Calculated properties

compound  symmetry  system  functional  remark  result
Ge(111), with one H on each top Ge atom  -  etch step (*Ge)3GeH + CF3(g) → (*Ge)3Ge• + CHF3(g) (CF3• taking H), 1.25 nm² cell  RPBE//r2SCAN+rVV10  r2SCAN+rVV10 missed its lab check on barriers; no saddle was found; semilocal DFT tends to lower or remove radicals' barriers; the barrier from the intact adsorbed state is unknown  largest forward energy span between any two states of the reaction profile, including desorption 0.00 eV
NiSi2  Fm-3m  Ir migration by the vacancy mechanism, on Ni's site, paired with a vacancy of Ni, rich limits set by the pure elements or spontaneous vacancies, ignoring other compounds  optB86b-vdW on r2SCAN geometries  the same calculation in r2SCAN missed its lab check; an upper bound; diffusion in real samples may be far faster  activation energy of diffusion with equilibrium vacancies, Ni-rich 6.22 eV; activation energy of diffusion with equilibrium vacancies, Si-rich 5.24 eV